{"compound": "RhNi4", "space_group": "I4/mmm", "method": "DFT-PBEsol", "formation energy [eV per atom]": 0.0}
{"compound": "CrRu2", "space_group": "Pnma", "method": "N12", "remark": "doubtful: it includes the strain energy of another functional's geometry", "formation energy [eV per atom]": 0.1}